Simulation summary

the gas-phase reaction Al(acac)3 + H2O → Al(OH)(acac)2 + Hacac, acac: acetylacetonato | transition-state theory on ωB97M(2)//ωB97M-V (remark: not checked against measurements; the barrier from the reactants' complex may be much higher) | log10(k′/s⁻¹), with k′ the pseudo-first-order rate constant at 100 Pa co-reactant and 200 °C: -7.4 | log10(k′/s⁻¹), with k′ the pseudo-first-order rate constant at 100 Pa co-reactant and 300 °C: -5.7 | log10(k′/s⁻¹), with k′ the pseudo-first-order rate constant at 100 Pa co-reactant and 400 °C: -4.5
the gas-phase reaction WCl6 + H2 → WHCl5 + HCl | transition-state theory on PBE0-D3(BJ) (remark: not checked against measurements) | log10(k′/s⁻¹), with k′ the pseudo-first-order rate constant at 100 Pa co-reactant and 200 °C: -8.8 | log10(k′/s⁻¹), with k′ the pseudo-first-order rate constant at 100 Pa co-reactant and 300 °C: -6.5 | log10(k′/s⁻¹), with k′ the pseudo-first-order rate constant at 100 Pa co-reactant and 400 °C: -4.8
the gas-phase reaction Rh(hfac)(cod) + H2 → RhH(cod) + Hhfac, cod: 1,5-cyclooctadiene, hfac: hexafluoroacetylacetonato | transition-state theory on ωB97M(2)//PBE0-D3(BJ) (remark: not checked against measurements; the saddle lies below the separated products; oxidative addition wasn't searched) | log10(k′/s⁻¹), with k′ the pseudo-first-order rate constant at 100 Pa co-reactant and 200 °C: -12.7 | log10(k′/s⁻¹), with k′ the pseudo-first-order rate constant at 100 Pa co-reactant and 300 °C: -8.5 | log10(k′/s⁻¹), with k′ the pseudo-first-order rate constant at 100 Pa co-reactant and 400 °C: -5.6
gas-phase reaction Ti(NEt2)4 + H2O → Ti(NEt2)3(OH) + HNEt2 | transition-state theory on PBE0-D3(BJ) (remark: not checked against measurements; the barrier from the reactants' complex may be much higher) | log10(k′/s⁻¹), with k′ the pseudo-first-order rate constant at 100 Pa co-reactant and 200 °C: 0.1 | log10(k′/s⁻¹), with k′ the pseudo-first-order rate constant at 100 Pa co-reactant and 300 °C: 0.3 | log10(k′/s⁻¹), with k′ the pseudo-first-order rate constant at 100 Pa co-reactant and 400 °C: 0.5
gas-phase reaction Zn(NEtMe)2 + H2S → Zn(NEtMe)(SH) + HNEtMe | transition-state theory on CCSD(T)//PBE0-D3(BJ) (remark: not checked against measurements; the reactants first form a complex; the barrier from the reactants' complex may be much higher) | log10(k′/s⁻¹), with k′ the pseudo-first-order rate constant at 100 Pa co-reactant and 200 °C: 3.3 | log10(k′/s⁻¹), with k′ the pseudo-first-order rate constant at 100 Pa co-reactant and 300 °C: 3.1 | log10(k′/s⁻¹), with k′ the pseudo-first-order rate constant at 100 Pa co-reactant and 400 °C: 3.0
gas-phase reaction TiI4 + NH3 → TiI3(NH2) + HI | transition-state theory on ωB97M-V//PBE0-D3(BJ) (remark: not checked against measurements; the barrier from the reactants' complex may be much higher) | log10(k′/s⁻¹), with k′ the pseudo-first-order rate constant at 100 Pa co-reactant and 200 °C: -3.8 | log10(k′/s⁻¹), with k′ the pseudo-first-order rate constant at 100 Pa co-reactant and 300 °C: -2.4 | log10(k′/s⁻¹), with k′ the pseudo-first-order rate constant at 100 Pa co-reactant and 400 °C: -1.5
gas-phase reaction SiMe3(OMe) + NH3 → SiMe3(NH2) + MeOH | transition-state theory on CCSD(T)//PBE0-D3(BJ) (remark: not checked against measurements; the barrier from the reactants' complex may be much higher) | log10(k′/s⁻¹), with k′ the pseudo-first-order rate constant at 100 Pa co-reactant and 200 °C: -14.6 | log10(k′/s⁻¹), with k′ the pseudo-first-order rate constant at 100 Pa co-reactant and 300 °C: -11.6 | log10(k′/s⁻¹), with k′ the pseudo-first-order rate constant at 100 Pa co-reactant and 400 °C: -9.6
the gas-phase reaction VO(OiPr)3 + H2O → VO(OH)(OiPr)2 + iPrOH | transition-state theory on ωB97M(2)//PBE0-D3(BJ) (remark: not checked against measurements; the barrier from the reactants' complex may be much higher) | log10(k′/s⁻¹), with k′ the pseudo-first-order rate constant at 100 Pa co-reactant and 200 °C: -2.0 | log10(k′/s⁻¹), with k′ the pseudo-first-order rate constant at 100 Pa co-reactant and 300 °C: -1.2 | log10(k′/s⁻¹), with k′ the pseudo-first-order rate constant at 100 Pa co-reactant and 400 °C: -0.6
the gas-phase reaction Sn(NEt2)4 + H2S → Sn(NEt2)3(SH) + HNEt2 | transition-state theory on ωB97M-V//PBE0-D3(BJ) (remark: not checked against measurements; the reactants first form a complex; the barrier from the reactants' complex may be much higher) | log10(k′/s⁻¹), with k′ the pseudo-first-order rate constant at 100 Pa co-reactant and 200 °C: 1.7 | log10(k′/s⁻¹), with k′ the pseudo-first-order rate constant at 100 Pa co-reactant and 300 °C: 1.7 | log10(k′/s⁻¹), with k′ the pseudo-first-order rate constant at 100 Pa co-reactant and 400 °C: 1.8
gas-phase reaction Zr(OtBu)4 + H2O → Zr(OH)(OtBu)3 + tBuOH | transition-state theory on r2SCAN-D4//PBE0-D3(BJ) (remark: not checked against measurements; the saddle lies below the separated products; the reactants first form a complex; the barrier from the reactants' complex may be much higher) | log10(k′/s⁻¹), with k′ the pseudo-first-order rate constant at 100 Pa co-reactant and 200 °C: 1.8 | log10(k′/s⁻¹), with k′ the pseudo-first-order rate constant at 100 Pa co-reactant and 300 °C: 1.5 | log10(k′/s⁻¹), with k′ the pseudo-first-order rate constant at 100 Pa co-reactant and 400 °C: 1.3
gas-phase reaction V(OMe)4 + H2O → V(OH)(OMe)3 + MeOH | transition-state theory on r2SCAN-D4//PBE0-D3(BJ) (remark: not checked against measurements; the saddle lies below the separated products; the barrier from the reactants' complex may be much higher) | log10(k′/s⁻¹), with k′ the pseudo-first-order rate constant at 100 Pa co-reactant and 200 °C: 0.8 | log10(k′/s⁻¹), with k′ the pseudo-first-order rate constant at 100 Pa co-reactant and 300 °C: 1.1 | log10(k′/s⁻¹), with k′ the pseudo-first-order rate constant at 100 Pa co-reactant and 400 °C: 1.3
gas-phase reaction GaMe2(OiPr) + H2O → GaMe2(OH) + iPrOH | transition-state theory on PBE0-D3(BJ) (remark: not checked against measurements; the saddle lies below the separated products; the reactants first form a complex; the barrier from the reactants' complex may be much higher) | log10(k′/s⁻¹), with k′ the pseudo-first-order rate constant at 100 Pa co-reactant and 200 °C: 6.2 | log10(k′/s⁻¹), with k′ the pseudo-first-order rate constant at 100 Pa co-reactant and 300 °C: 5.5 | log10(k′/s⁻¹), with k′ the pseudo-first-order rate constant at 100 Pa co-reactant and 400 °C: 5.0